Simulation summary

aqueous conversion of [Ga(CH3N5)2(OH)2(H2O)2]⁺ (octahedral, singlet, ligand bound by 2 ring N, protonated at ring N ×2) to [Ga(CH3N5)2(OH)2(H2O)]⁺ (trigonal bipyramidal, singlet, ligand bound by 2 ring N, protonated at ring N ×2), balanced by liquid water; ligand, in any protonation state: 5-aminotetrazolate / ωB97M-V/SMD//B3LYP-D4 with no outer waters (remark: not checked against measurements) / ΔG° at 25 °C: -3.3 kJ mol⁻¹
aqueous conversion of [WO(O2)2(OH)(H2O)]⁻ (distorted pentagonal bipyramidal, singlet, ligand bound by 4 O) to [WO(O2)2(OH)]⁻ (pentagonal pyramidal, singlet, ligand bound by 4 O), balanced by liquid water; ligand, in any protonation state: peroxide / PBE0-D3(BJ)/SMD//B3LYP-D4 with no outer waters (remark: not checked against measurements) / ΔG° at 25 °C: -7.0 kJ mol⁻¹
the aqueous conversion of [Hg(C2H3N3)(H2O)5]²⁺ (octahedral, singlet, ligand bound by 1 ring N, protonated at ring N) to [Hg(C2H3N3)(H2O)4]²⁺ (trigonal bipyramidal, singlet, ligand bound by 1 ring N, protonated at ring N), balanced by liquid water; ligand, in any protonation state: 1,2,4-triazole / PBE0-D3(BJ)/SMD//B3LYP-D4 with no outer waters (remark: not checked against measurements) / ΔG° at 25 °C: -2.8 kJ mol⁻¹
aqueous conversion of [VO(C6H5O2)(OH)2] (tetrahedral, singlet, ligand bound by 1 phenolic O, protonated at phenolic O) to [VO(C6H5O2)(OH)2(H2O)] (trigonal bipyramidal, singlet, ligand bound by 1 phenolic O, protonated at phenolic O), balanced by liquid water; ligand, in any protonation state: catecholate / PBE0-D3(BJ)/SMD//B3LYP-D4 with no outer waters (remark: not checked against measurements) / ΔG° at 25 °C: 9.6 kJ mol⁻¹
the aqueous conversion of [Ga(NH3)5(H2O)]³⁺ (octahedral, singlet) to [Ga(NH3)5]³⁺ (trigonal bipyramidal, singlet), balanced by liquid water / ωB97M-V/SMD//B3LYP-D4 with no outer waters (remark: not checked against measurements) / ΔG° at 25 °C: 16.6 kJ mol⁻¹
the aqueous conversion of [YF3(OH)(H2O)2]⁻ (distorted octahedral, singlet) to [YF3(OH)(H2O)]⁻ (trigonal bipyramidal, singlet), balanced by liquid water / LC-ωPBE-D3(BJ)/SMD//B3LYP-D4 with no outer waters (remark: not checked against measurements) / ΔG° at 25 °C: 1.6 kJ mol⁻¹
aqueous conversion of [PbF2(H2O)] (distorted trigonal pyramidal, singlet) to [PbF2] (bent, singlet), water in the balanced reaction taken as liquid / ωB97M-V/SMD//B3LYP-D4 with no outer waters (remark: not checked against measurements) / ΔG° at 25 °C: 6.6 kJ mol⁻¹
aqueous conversion of [BiCl(OH)(H2O)4]⁺ (pentagonal pyramidal, singlet) to [BiCl(OH)(H2O)2]⁺ (seesaw, singlet), water in the balanced reaction taken as liquid / r²SCAN-D4/SMD//B3LYP-D4 with no outer waters (remark: not checked against measurements) / ΔG° at 25 °C: -0.6 kJ mol⁻¹
aqueous conversion of [In(HO2)3(H2O)3] (octahedral, singlet, ligand bound by 3 O, protonated at O ×3) to [In(HO2)3(H2O)2] (trigonal bipyramidal, singlet, ligand bound by 3 O, protonated at O ×3), balanced by liquid water; ligand, in any protonation state: peroxide / r²SCAN-D4/SMD//B3LYP-D4 with no outer waters (remark: not checked against measurements) / ΔG° at 25 °C: 10.3 kJ mol⁻¹
aqueous conversion of [MoO3(C2H5O2)]⁻ (tetrahedral, singlet, ligand bound by 1 alcohol O, protonated at alcohol O) to [MoO2(C2H4O2)(OH)]⁻ (trigonal bipyramidal, singlet, ligand bound by 2 alcohol O), balanced by liquid water; ligand, in any protonation state: ethylene glycol / LC-ωPBE-D3(BJ)/SMD//B3LYP-D4 with no outer waters (remark: not checked against measurements) / ΔG° at 25 °C: 7.7 kJ mol⁻¹
aqueous conversion of [In(C2O4)(OH)(H2O)3] (octahedral, singlet, ligand bound by 2 carboxyl O) to [In(C2O4)(OH)(H2O)4] (pentagonal bipyramidal, singlet, ligand bound by 2 carboxyl O), balanced by liquid water; ligand, in any protonation state: oxalate / r²SCAN-D4/SMD//B3LYP-D4 with no outer waters (remark: not checked against measurements) / ΔG° at 25 °C: 11.8 kJ mol⁻¹
aqueous conversion of [Cu(C3H4N2)(H2O)3]⁺ (roughly seesaw, singlet, ligand bound by 1 ring N, protonated at ring N) to [Cu(C3H4N2)(H2O)]⁺ (linear, singlet, ligand bound by 1 ring N, protonated at ring N), balanced by liquid water; ligand, in any protonation state: pyrazole / ωB97M-V/SMD//B3LYP-D4 with no outer waters (remark: not checked against measurements) / ΔG° at 25 °C: -8.9 kJ mol⁻¹